Computed values

| compound | symmetry | system | theory | result |
|---|---|---|---|---|
| corundum (Al2O3) | - | Fe_Al, charge state +1, 2 unpaired electrons | r2SCAN meta-GGA | distance from Fe to each of its 4th through 5th closest O neighbors 1.92 angstrom; Fe–O stretching force constant for the 4th to 5th nearest O atoms 6.9 eV/Å²; interatomic distance r(Fe–O) to the 6th closest O atom 1.93 angstrom; spring constant along the line from iron to the 6th closest oxygen atom 6.5 eV/Å² |
| β-Ga2O3 | C2/m | Fe on Ga's site, octahedral Ga site, charge +1, 2 unpaired electrons | HSE06 hybrid DFT | distance from Fe to each of its 5th through 6th closest O neighbors 1.98 angstrom; Fe–O stretching force constant for the 5th to 6th nearest O atoms 3.5 eV/Å² |